First-principles data

We ran PBE+D3(BJ) on HfZrGe2O8 (Pmm2) (at 2 GPa) and found that its longest distance from Ge to its first shell of neighbours is 1.930 Å and its change in volume is -1.332 %.